I4/mmm Pt2Si(100) on P43212 Cu2S(101); r²SCAN+rVV10 with HSE06 band edges (remark: this method failed a lab check: a barrier's change between two metals on one substrate); n-type Schottky barrier height: 0.71 eV; p-type Schottky barrier height: 0.60 eV
Ir(111) deposited on GaPO4(01−12); r²SCAN+rVV10 with HSE06 band edges; n-type Schottky barrier height: 2.70 eV
orthorhombic Ni2Si(101)/monoclinic As2S3(010) contact; r²SCAN+rVV10 with HSE06 band edges (remark: this method failed a lab check: a barrier's change between two metals on one substrate); n-type Schottky barrier height: 1.51 eV; p-type Schottky barrier height: 1.20 eV
YAg contact on Si(111); r²SCAN with HSE06 band edges (remark: this method failed its lab check); n-type Schottky barrier height: 0.30 eV; p-type Schottky barrier height: 0.82 eV
PdGa contact on ZnTe(110); r²SCAN with HSE06 band edges (remark: this method failed its lab check); n-type Schottky barrier height: 1.25 eV; p-type Schottky barrier height: 0.71 eV
tetragonal MoSi2(001)/orthorhombic LaBO3(101) contact; r²SCAN+rVV10 with HSE06 band edges (remark: this method failed a lab check: a barrier's change between two metals on one substrate); n-type Schottky barrier height: 2.66 eV; p-type Schottky barrier height: 4.07 eV
cubic LaSn3(110)/monoclinic As2Se3(010) contact; r²SCAN+rVV10 with HSE06 band edges (remark: this method failed a lab check: a barrier's change between two metals on one substrate); n-type Schottky barrier height: 0.99 eV; p-type Schottky barrier height: 0.98 eV
cubic Cu(100)/triclinic HfZrO4(001) [baddeleyite (001)] contact; r²SCAN+rVV10 with HSE06 band edges (remark: this method failed a lab check: a barrier's change between two metals on one substrate); n-type Schottky barrier height: 1.35 eV; p-type Schottky barrier height: 4.02 eV
ScIr contact on AlGaN2(0001); r²SCAN with HSE06 band edges (remark: this method failed its lab check); n-type Schottky barrier height: 1.66 eV; p-type Schottky barrier height: 2.53 eV
hexagonal Ti2AlC(0001)/triclinic In4Sn3O12(001) contact; r²SCAN+rVV10 with HSE06 band edges (remark: this method failed a lab check: a barrier's change between two metals on one substrate); n-type Schottky barrier height: -0.71 eV; p-type Schottky barrier height: 3.49 eV
YZn contact on Cd2SeTe(001); r²SCAN with HSE06 band edges (remark: this method failed its lab check); n-type Schottky barrier height: -0.34 eV; p-type Schottky barrier height: 1.43 eV
TiCr2 contact on β-Ga2O3(001); r²SCAN with HSE06 band edges (remark: this method failed its lab check); n-type Schottky barrier height: 0.06 eV; p-type Schottky barrier height: 4.12 eV